First-principles data

Within r2SCAN meta-GGA, tetragonal Al$_2$Ru$_3$ (I4/mmm) is found to have a fraction of incident solar radiation absorbed by a flat surface of 39 %, a negative of the ratio of the real to the imaginary part of the permittivity at 800 nm of 0.00, a reflectivity R(λ = 800 nm) of 64 % and a visible light transmittance of a film 10 nm thick of 18 %.
Within r²SCAN+rVV10, rhombohedral Br$_3$Cs$_2$Ga$_2$I$_3$ (R3m) is found to have a ρ of 4.00 g/cm^3, an E$_{compound}$ − E$_{competing}$ phases of 22 meV atom⁻¹ and a cohesive energy of the solid of 2.88 eV per atom.
TaIBr3 (Immm) was studied in r²SCAN+D4, where its ΔH$_f$ equals -0.9 eV per atom.
monoclinic AuCl$_4$Tl (C2/m) was studied in r²SCAN+rVV10 (remark: without LO-TO splitting), where its highest Γ-point phonon frequency equals 351 cm-1.
Within r²SCAN+rVV10, cubic Cd$_3$Sb$_4$Sr$_3$ (I$\bar{4}$3d) is found to have a static dielectric constant ε$_0$ of 29.
monoclinic CuO$_3$RbTe (P2$_1$/m) (temperature: 300) was studied in Boltzmann equation in PET-MAD, on a structure that the potential relaxed and DFT didn't, where its average κ$_L$ at 300 K (MLIP, BTE) equals 0.73 W/(m·K), its largest principal value of the lattice thermal conductivity tensor at 300 K (machine learning interatomic potential, phonon BTE) equals 0.98 W/(m·K), its κ$_L$ along the lowest-κ direction at 300 K (MLIP, BTE) equals 0.49 W/(m·K), its MLIP-based Boltzmann-transport lattice thermal conductivity anisotropy (highest/lowest direction) at 300 K equals 2.01, its MLIP-BTE average κ$_{lat}$ at 300 K with no isotope scattering equals 0.74 W/(m·K) and its MLIP-predicted mean relative line width of the phonon modes at 300 K from the Peierls-Boltzmann equation equals 5.4 %.
Within r2SCAN meta-GGA, triclinic AsNa$_2$SbTe$_4$ (P1) is found to have a volume of 32 Å³ per atom.
Within r2SCAN meta-GGA, rhombohedral C$_2$CdO$_6$Rb$_2$ (R$\bar{3}$m) is found to have a high-frequency dielectric constant of 2.71, a lowest optical phonon frequency of 66 cm-1, a max. Gamma-point phonon frequency (incl. LO/TO splitting) of 1527 cm-1 and a 1/ε$_∞$ − 1/ε_0 of 0.232.